Simulation summary

When ZnS (cubic, F-43m) is measured, the band gap is 3.8 eV (single crystal). At the HISS level, ZnS (space group P42/mnm) shows a calculated E_g of 4.05 eV.
At the PBEsol level, Rb2TiBr6 (rubidium hexabromotitanate(IV)) (space group I4/m) (remark: without LO-TO splitting) shows a highest phonon wavenumber at q = 0 (without LO–TO splitting) of 248 cm-1.
At the r2SCAN level, ordered Sc0.2Ga0.8N (space group I-4m2) shows a calculated E_g (direct) of 2.396 eV.
According to r2SCAN, intermetallic WMoRu4Ag2 (space group Amm2) has a cell parameter a of 4.422 Å, a cell length b of 5.604 Å, a c lattice constant of 9.552 Å, a theoretical density of 12.62 g/cm³ and a mean distance to the closest neighbouring atom of 2.627 Å.
At the HSE06 level, NaBO2 (sodium metaborate) (space group Cmc2_1) (uniaxial [010] strain of -3%) shows a calculated E_g (direct) of 5.794 eV, a ΔE vs. the undeformed cell of 2.142 meV per atom and a σ_uniaxial (tensile > 0) of -1.623 GPa.
At the PBEsol level, manganese cobalt silver nitride (MnCo2AgN) (space group P4/mmm) shows a bulk modulus B_0 of 187 GPa.
According to optB88-vdW, CdMgS2 (space group Pmn21) (-2.4% uniaxial strain along [001]) has a calculated E_g of 1.92 eV.
At the PBEsol+DMFT level, intermetallic Co2MnAl (space group P4/mmm) shows a highest long-lived on-site d-electron moment in the paramagnetic (PM) phase of 3.233 μ_B and a largest unscreened (instantaneous) d-shell local moment of 3.457 μ_B.